IrPt<sub>2</sub>Al<sub>2</sub> [I4/mmm] was studied in DFT (r2SCAN), where its mass density equals 14.93 g/cm³, its cohesive energy per atom equals 6.06 eV/atom and its density of states at the Fermi energy equals 0.21 per eV per atom.
Within DFT (r2SCAN), Mn<sub>9</sub>Pt<sub>2</sub>B<sub>8</sub> [Immm] is found to have a largest atomic magnetic moment of 3.94 μ_B, a saturation magnetisation μ_0M_s of 0.42 T, a Fermi-level spin polarization magnitude of 10 % and an energy of the lowest non-ferromagnetic order relative to the ferromagnetic state of -25 meV per magnetic atom.
The (10-11) surface of C40 TiSi2 [P6222] was studied in DFT (r2SCAN), where its E<sub>vac</sub> − E<sub>F</sub> equals 4.6 eV. Measurements on TiSi2 (Fddd) find a work function of 4 eV (approximate mid-value of reported values).
Within r2SCAN+rVV10, the (001) surface plane of BaLa<sub>3</sub>Ga<sub>4</sub> [P2<sub>1</sub>/m] is found to have an E<sub>vac</sub> − E<sub>F</sub> of 2.3 eV.
Within DFT (r2SCAN), Cu<sub>29</sub>Be<sub>3</sub>Ge<sub>4</sub> [C2/m] is found to have a K<sub>0</sub> of 154 GPa.
HfNbMoN<sub>3</sub> [R3] was studied in DFT (r2SCAN), where its mass density equals 10.42 g/cm³, its E<sub>hull</sub> (compound itself excluded from the hull) equals 56 meV atom⁻¹, its cohesive energy per atom equals 6.71 eV/atom and its density of states at the Fermi energy equals 0.02 per eV per atom.
Within DFT (r2SCAN), the (10-10) surface of Ta4AlC3 [P63/mmc] is found to have an E<sub>vac</sub> − E<sub>F</sub> of 3.8 eV.
Within DFT (r2SCAN), LiGdMgN<sub>2</sub> [P2/m] (remark: the magnetic order is undecided) is found to have a net magnetic moment μ of 1.4 μB/atom.
Within DFT (r2SCAN), cubic Laves phase lanthanum dialuminide [Fd-3m] is found to have an rms electron velocity at the Fermi level of 4.54 10⁵ m/s, an a-axis plasma frequency of 3.84 eV, a ħω_p,b of 3.84 eV and a plasma frequency along the c axis of 3.84 eV.
Within r2SCAN+U, cobalt(II) pyrovanadate [P2<sub>1</sub>/c] is found to have a net magnetic moment μ of 0.0 μB/atom.
RbNb<sub>2</sub>O<sub>4</sub> [Pmmn] was studied in DFT (r2SCAN), where its mass density equals 5.21 g/cm³, its cohesive energy per atom equals 6.14 eV/atom and its density of states at the Fermi energy equals 0.208 per eV per atom.
Within DFT (r2SCAN), the (22-1) surface plane of CaThSi<sub>2</sub> [C2/c] is found to have a surface energy of 0.9 J/m2.